Compound  Symmetry  System  Method  Remark  Result
ordered Hf$_{0.375}$Zr$_{0.625}$N  R$\bar{3}$m, #166  substitutional Ta on the Zr site (Ta$_{\mathrm{Zr}}$) (site 3 of 3), 1 in every 10 substituted  SOGGA  -  N(E) within ~0.4 eV of E$_F$ 0.312 states/eV per atom
Pd$_9$Cr$_2$Sc  P4/mmm, #123  neutral Pd-on-Sc antisite (Pd$_{\mathrm{Sc}}$), 48-atom host supercell  mTASK  not the ground state  N(E) within ~0.4 eV of E$_F$ 0.970 states/eV per atom; near-E$_F$ spin polarization 42.69 %; largest atomic spin magnetic moment 3.946 Bohr magnetons
Mn$_2$La$_2$BaO$_7$  I4/mmm, #139  neutral Mn vacancy (V$_{\mathrm{Mn}}$), 24-atom host supercell  r²SCAN+rVV10  -  N(E) within ~0.4 eV of E$_F$ 0.236 states/eV per atom; near-E$_F$ spin polarization 72.82 %; total magnetic moment per cell 9 Bohr magnetons; largest atomic spin magnetic moment 2.662 Bohr magnetons
CoTeS$_2$  R$\bar{3}$m, #166  neutral Co vacancy (V$_{\mathrm{Co}}$), 28-atom host supercell  GGA-PBEsol  -  N(E) within ~0.4 eV of E$_F$ 0.522 states/eV per atom
AlSc$_2$N  P6$_3$/mmc, #194  substitutional C on the N site (C$_{\mathrm{N}}$), 25% C doping  HSE  -  N(E) within ~0.4 eV of E$_F$ 0.370 states/eV per atom
PdCoSi$_4$  R$\bar{3}$m, #166  neutral Co vacancy (V$_{\mathrm{Co}}$), 24-atom host supercell  rSCAN  -  N(E) within ~0.4 eV of E$_F$ 0.230 states/eV per atom
Ga$_2$TiZr$_2$  C2/m, #12  substitutional Ta on the Ti site (Ta$_{\mathrm{Ti}}$), 1 in every 7 substituted  N12  -  N(E) within ~0.4 eV of E$_F$ 0.965 states/eV per atom
SnFe$_3$  P6$_3$/mmc, #194  substitutional Cr on the Sn site (Cr$_{\mathrm{Sn}}$), 1 in every 6 substituted  GGA-PBEsol  doubtful  N(E) within ~0.4 eV of E$_F$ 0.822 states/eV per atom; near-E$_F$ spin polarization -23.78 %; total magnetic moment per cell 34.05 Bohr magnetons; largest atomic spin magnetic moment 2.825 Bohr magnetons
Hf5Si4  P-31m  -  rMS-RPBEl  -  N(E) within ~0.4 eV of E$_F$ 0.439 states/eV per atom
InPt$_4$P  P4/mmm, #123  -  MS0  -  N(E) within ~0.4 eV of E$_F$ 0.323 states/eV per atom
Ag$_6$Ca$_5$Sr  P2/m, #10  neutral Ca vacancy (V$_{\mathrm{Ca}}$) (site 1 of 3), 24-atom host supercell  BEEF-vdW  -  N(E) within ~0.4 eV of E$_F$ 0.624 states/eV per atom
MoTa$_3$  Immm, #71  neutral Mo vacancy (V$_{\mathrm{Mo}}$), 36-atom host supercell  SOGGA  -  N(E) within ~0.4 eV of E$_F$ 0.961 states/eV per atom
La8As4PSe3  R-3m  Sr substituting for La (next to 3 As and 3 Se), 1 in 16  mBEEF  -  N(E) within ~0.4 eV of E$_F$ 0.346 states/eV per atom
D03 Fe3Ga  Fm-3m  Pb substituting for Ga, 1 in 8  r²SCAN+rVV10  -  N(E) within ~0.4 eV of E$_F$ 0.752 states/eV per atom; near-E$_F$ spin polarization -55.51 %; largest atomic spin magnetic moment 2.734 Bohr magnetons
AuPtSc  I4mm, #107  substitutional Ti on the Sc site (Ti$_{\mathrm{Sc}}$), 20% Ti doping  r²SCAN  -  N(E) within ~0.4 eV of E$_F$ 0.433 states/eV per atom
Cu$_5$Pt$_2$Ge  Pbam, #55  neutral Cu-on-Ge antisite (Cu$_{\mathrm{Ge}}$), 32-atom host supercell  r²SCAN+SOC  -  N(E) within ~0.4 eV of E$_F$ 0.283 states/eV per atom
Nb3Ir  Pm-3n  V substituting for Ir, 1 in 8  GGA-PBEsol  -  N(E) within ~0.4 eV of E$_F$ 0.779 states/eV per atom
Ta$_4$ZrC$_3$  P6$_3$/mmc, #194  substitutional Ge on the C site (Ge$_{\mathrm{C}}$) (site 1 of 2), 16.7% Ge doping  WC  -  N(E) within ~0.4 eV of E$_F$ 0.597 states/eV per atom
Sn2Mo2S7Te  Cm  Nb substituting for Mo, 1 in 6  GGA-PBEsol  doubtful: the cell isn't fully relaxed  N(E) within ~0.4 eV of E$_F$ 0.396 states/eV per atom
NiAs-type AlP  P63/mmc  neutral P interstitial, 48-atom cell  r²SCAN  -  N(E) within ~0.4 eV of E$_F$ 0.115 states/eV per atom
Ni$_9$Si$_2$Sb  P4/mmm, #123  neutral Sb vacancy (V$_{\mathrm{Sb}}$), 48-atom host supercell  r²SCAN  -  N(E) within ~0.4 eV of E$_F$ 0.745 states/eV per atom
Ru$_5$VSc$_4$  P4/mmm, #123  neutral Sc-on-Ru antisite (Sc$_{\mathrm{Ru}}$) (site 2 of 3), 40-atom host supercell  r²SCAN  -  N(E) within ~0.4 eV of E$_F$ 0.652 states/eV per atom
MoHf$_2$Ti$_2$C$_5$  R$\bar{3}$m, #166  -  vdW-DF3-opt1  -  N(E) within ~0.4 eV of E$_F$ 0.253 states/eV per atom
WTaS$_3$Se  -  neutral S vacancy (V$_{\mathrm{S}}$) (site 1 of 3) in a sheet, 36-atom host supercell  HSE  -  N(E) within ~0.4 eV of E$_F$ 0.348 states/eV per atom
Pt$_2$VSe$_4$Te$_2$  C2/m, #12  neutral vanadium-on-Te antisite, 27-atom host supercell  HSE06+D3(BJ)  -  N(E) within ~0.4 eV of E$_F$ 0.190 states/eV per atom; near-E$_F$ spin polarization 18.18 %; total magnetic moment per cell 7.381 Bohr magnetons; largest atomic spin magnetic moment 2.044 Bohr magnetons
Ni$_4$TiHf$_2$Si$_4$  Immm, #71  substitutional Co on the Ni site (Co$_{\mathrm{Ni}}$), 1 in every 12 substituted  rev-vdW-DF2  -  N(E) within ~0.4 eV of E$_F$ 0.445 states/eV per atom
Ti$_3$ZrGe$_3$Si$_5$  P2, #3  substitutional As on the Ge site (As$_{\mathrm{Ge}}$) (next to 2 Ge, 3 Si, 3 Ti and 2 Zr), 1 in every 9 substituted  LDA  -  N(E) within ~0.4 eV of E$_F$ 0.361 states/eV per atom
AlGa$_3$Ni$_3$Pd  R3, #146  neutral Ga-on-Pd antisite (Ga$_{\mathrm{Pd}}$), 32-atom host supercell  r²SCAN+rVV10  -  N(E) within ~0.4 eV of E$_F$ 0.225 states/eV per atom
CrNi3S4  P-43m  -  GGA-PBEsol  -  N(E) within ~0.4 eV of E$_F$ 0.801 states/eV per atom; largest atomic spin magnetic moment 0.007 Bohr magnetons
Fe$_9$Y$_2$La  R$\bar{3}$m, #166  neutral Y vacancy (V$_{\mathrm{Y}}$), 36-atom host supercell  HISS  -  N(E) within ~0.4 eV of E$_F$ 0.430 states/eV per atom; near-E$_F$ spin polarization -35.09 %; total magnetic moment per cell 63.71 Bohr magnetons; largest atomic spin magnetic moment 2.936 Bohr magnetons
MoWSe6  Amm2  -  HSE  -  N(E) within ~0.4 eV of E$_F$ 0.335 states/eV per atom
filled skutterudite LaRu4As12  Im-3  Pt substituting for Ru, 1 in 8  GGA-PBEsol  -  N(E) within ~0.4 eV of E$_F$ 0.165 states/eV per atom